- Ni<sub>3</sub>CdO<sub>4</sub> (#223): CHGNet 0.3.0 (machine-learned potential) min. optical phonon freq. at Γ (imag. as negative) -128.5 cm^-1
- CaTeO<sub>4</sub> (#88): DFT (r2SCAN) min. optical phonon freq. at Γ (imag. as negative) 102.0 cm^-1
- Ni<sub>7</sub>Pt<sub>3</sub>Fe<sub>2</sub> (#12): EAM (force field) min. optical phonon freq. at Γ (imag. as negative) 72.93 cm^-1
- PdK<sub>2</sub>Se<sub>2</sub> (#36): DFT (PBEsol) min. optical phonon freq. at Γ (imag. as negative) 18.66 cm^-1, mean clamped-ion dielectric constant 6.464, n<sub>∞</sub> (orientational average) 2.542
- KBiHfTiO6 (F-43m): DFT (PBEsol) min. optical phonon freq. at Γ (imag. as negative) -263.4 cm^-1
- Pd<sub>2</sub>PtMn (#123): SevenNet-l3i5 (machine-learned potential) min. optical phonon freq. at Γ (imag. as negative) 126.2 cm^-1
- Al<sub>4</sub>Cu<sub>2</sub>Ru (#65): HSEsol min. optical phonon freq. at Γ (imag. as negative) 113.5 cm^-1
- NaAlSe2 (I-42d): PET-OMat-S+D3(BJ) (machine-learned potential) (remark: doubtful: it relaxed to a cell whose proportions differ from the given one's by over 8%) min. optical phonon freq. at Γ (imag. as negative) 56.60 cm^-1
- RuPu (#221), +1.6% [110] uniaxial strain: DFT (PBEsol) (remark: doubtful) min. optical phonon freq. at Γ (imag. as negative) 118.2 cm^-1
- Al<sub>3</sub>Sb<sub>2</sub>Se (#71): PET-OMAD-S (machine-learned potential) min. optical phonon freq. at Γ (imag. as negative) -82.92 cm^-1
- AlRbS<sub>2</sub> (#15): PET-OMat-S+D3(BJ) (machine-learned potential) min. optical phonon freq. at Γ (imag. as negative) 33.66 cm^-1
- AlBN<sub>2</sub> (#160), constrained to the GaBN<sub>2</sub> lattice: PET-OMAD-S (machine-learned potential) min. optical phonon freq. at Γ (imag. as negative) 300.9 cm^-1
- UIrGa5 (P4/mmm), +1.5% uniaxial strain along [100]: DFT (r2SCAN) min. optical phonon freq. at Γ (imag. as negative) 97.47 cm^-1
- Ti2CoPd (P4/mmm): DFT (PBEsol) min. optical phonon freq. at Γ (imag. as negative) 102.2 cm^-1
- Cu<sub>6</sub>Co (#166): EAM (force field) min. optical phonon freq. at Γ (imag. as negative) 46.67 cm^-1
- YInC3N6 (Cm): PET-OMAD-S (machine-learned potential) min. optical phonon freq. at Γ (imag. as negative) 93.70 cm^-1
- CO<sub>2</sub> (#62), at p = 1 GPa: HSE06+D3 min. optical phonon freq. at Γ (imag. as negative) 55.23 cm^-1
- InHg<sub>2</sub>AuS<sub>4</sub> (#31): DFT (PBEsol) min. optical phonon freq. at Γ (imag. as negative) 18.69 cm^-1
- Sc<sub>4</sub>AlN<sub>5</sub> (#87): PET-MAD-S 1.6 (machine-learned potential) min. optical phonon freq. at Γ (imag. as negative) 76.57 cm^-1
- Ti4N2O5 (I4cm), on the lattice of Zr4N2O5: DFT (r2SCAN) min. optical phonon freq. at Γ (imag. as negative) -88.46 cm^-1
- C<sub>17</sub>H<sub>22</sub>B<sub>10</sub> (#2), at p = 1.5 GPa: rVV10 min. optical phonon freq. at Γ (imag. as negative) 55.74 cm^-1
- In<sub>2</sub>Co<sub>3</sub>B<sub>2</sub> (#65): DFT (r2SCAN) (remark: doubtful) min. optical phonon freq. at Γ (imag. as negative) 48.22 cm^-1
- AlPt<sub>2</sub>Ti (#123): EAM (force field) (remark: doubtful: it relaxed to a cell whose proportions differ from the given one's by over 8%) min. optical phonon freq. at Γ (imag. as negative) 63.64 cm^-1
- Zn<sub>2</sub>Sb<sub>2</sub>O<sub>7</sub> (#12): PET-OMAD-S (machine-learned potential) min. optical phonon freq. at Γ (imag. as negative) 57.22 cm^-1